Calculated properties

Within PBEsol, tetragonal GaNi<sub>6</sub>Mn in P4/mmm is found to have a volume per atom of 10.9 Å^3/atom. triclinic Al<sub>2</sub>GaLaO<sub>6</sub> in P-1 was studied in r2SCAN, where its volume per atom equals 12.3 Å^3/atom. Within PBEsol, monoclinic Cd<sub>8</sub>Se<sub>3</sub>STe<sub>4</sub> in Pm is found to have a volume per atom of 30.7 Å^3/atom. Within rev-vdW-DF2, In2Al4Te5Se in Cm is found to have a volume per atom of 31.8 Å^3/atom. Within PBEsol, orthorhombic Pd<sub>2</sub>Nb in Immm is found to have a volume per atom of 15.3 Å^3/atom. B20 AlPt was studied in r2SCAN, where its volume per atom equals 14.5 Å^3/atom. monoclinic Fe<sub>13</sub>Si<sub>2</sub> in C2/m was studied in r2SCAN (remark: doubtful), where its volume per atom equals 11.5 Å^3/atom. tetragonal SnNbTa in I4mm was studied in r2SCAN+SOC, where its volume per atom equals 19.0 Å^3/atom.